DFT results

When Tl3Mn2PdCl9 (P-3m1) is calculated with r2SCAN+U+rVV10, the electric field gradient Vzz at Mn is 0.009 ×10²¹ V/m², the asymmetry parameter of the electric field gradient at Mn is 0.00, the magnitude of the Mn quadrupole coupling constant is 0.073 MHz and the highest Mn NQR frequency is 0.022 MHz. When Na3Sc2V3O12 (Ia-3d) is calculated with r2SCAN shifted to the HSE06 gap, the photon energy at which the direct absorption coefficient reaches 10 μm⁻¹ is 5.07 eV, the coefficient of direct absorption for 589 nm light is 0.00 per μm and the limiting efficiency of a 0.5-micrometre-thick solar cell based on the direct absorption spectrum is 0.0 %. When C26H26N2S4 (P1) is calculated with r2SCAN+rVV10, the dNN(C–H) is 1.08 Å, the nearest-neighbour spacing d(C–C) is 1.34 Å, the dNN(C–N) is 1.46 Å and the dNN(C–S) is 1.73 Å. When RbCd2F6 (P-31m) is calculated with r2SCAN, the bare Drude plasma energy is 0.32 eV, the lowest bare plasma energy over all polarisations is 0.09 eV, the energy of the lowest plasmon mode is 0.75 eV, the transparency window width above the plasmon energy is 0.30 eV, the opaque-surface solar absorptance α_sol is 77 % and the visible light transmission (VLT) through a 10 nm film is 90 %. When V6CrFe2 (P-3m1) is calculated with r2SCAN, the electric field gradient Vzz at Cr is -0.38 ×10²¹ V/m², the asymmetry parameter of the electric field gradient at Cr is 0.00, the magnitude of the Cr quadrupole coupling constant is 1.37 MHz, the highest Cr NQR frequency is 0.684 MHz, the electric field gradient Vzz at Fe is 0.12 ×10²¹ V/m² and the asymmetry parameter of the electric field gradient at Fe is 0.00. We ran r2SCAN on LiYb2F7 (Cmm2) and found that its average Bader volume of Li is 3.6 Å3, its average Bader volume of Yb is 11.7 Å3 and its average Bader volume of F is 16.4 Å3. When C18H13Cl2NO2 (P-1) is calculated with r2SCAN+rVV10, the formation energy per atom is -0.13 eV per atom. We ran r2SCAN on Mg3Ga4 (Immm) and found that its formation energy per atom is -0.09 eV per atom. When Ca3Au2In3 (P-62m) is calculated with r2SCAN, the average Bader volume of Ca is 14.1 Å3, the average Bader volume of Au is 32.0 Å3 and the average Bader volume of In is 32.2 Å3. When Y2NiIrZn (Imm2) is calculated with r2SCAN, the elastic tensor component C11 is 170 GPa, the elastic tensor component C12 is 87.2 GPa, the elastic tensor component C13 is 94.9 GPa, the elastic tensor component C22 is 167 GPa, the elastic tensor component C23 is 67.6 GPa and the elastic tensor component C33 is 168 GPa. When LuCu2Si2 (I4/mmm) is calculated with r2SCAN, the modulus of rigidity is 79.2 GPa, the E is 197 GPa, the Poisson's ratio is 0.25, the mass per unit volume is 7.92 g/cm3, the bulk modulus −V(∂P/∂V) is 128 GPa and the AU is 0.15. When YMgAl3 (Cmcm) is calculated with r2SCAN, the worst-axis ρ0λ is 70.1 ×10⁻¹⁶ Ω m². We ran r2SCAN on Ca2PtGa3 (P6_3/mmc) and found that its absorption cross section per unit volume of a small sphere in water from 400 to 700 nm is 15 μm²/μm³ and its absorption cross section per unit volume of a small sphere in water from 700 to 1350 nm is 4.4 μm²/μm³. We ran r2SCAN on AgGa4Al7 (P-3m1) and found that its calculated band-gap energy is 0.00 eV. When C14H18N2Ni2O14 (P-1) is calculated with r2SCAN+U+rVV10, the effective hole mass along a direction 8° from the a axis is 8.5 m_e, the hole effective mass at 14° from the normal to the ac plane is 20 m_e and the effective hole mass along a direction tilted 3° from the normal to the a–b plane is 37 m_e. When TaNb12In3 (Pmmm) is calculated with r2SCAN, the average QTAIM charge of Ta is -0.37 e, the average QTAIM charge of Nb is 0.24 e and the average QTAIM charge of In is -0.85 e.